First-principles data

| crystal | symmetry | case | functional | result | observed |
|---|---|---|---|---|---|
| BaLa2Ni2O7 | I4/mmm | - | DFT-r2SCAN | magnetic moment 0.17 μB/atom | - |
| Mo$_{3}$TaC$_{4}$ | Pm$\bar{3}$m, cubic | keeping the TaTi$_{3}$C$_{4}$ lattice | DFT-r2SCAN | density of states within about 0.2 eV of the Fermi level 0.506 states/eV per atom; shear modulus (Hill average) 190.6 GPa; Young's modulus (Hill average) 487.0 GPa; elastic constant C11 726.5 GPa; elastic constant C12 185.2 GPa; elastic constant C44 150.2 GPa | - |
| ZnCd$_{2}$SeTe$_{2}$ | Imm2, orthorhombic | [010]–[001] shear strain: +6.75% | DFT (LDA) | electron effective mass 0.06 m_e | - |
| GaP | - | - | DFT (LDA) | mean electronic relative permittivity 10.59; long-wavelength refractive index (mean over directions) 3.253; birefringence (extraordinary less ordinary index) 0.000 | electronic permittivity = 9.11 (zincblende, 300 K, derived from refractive index data), refractive index = 3.31 (typical value) |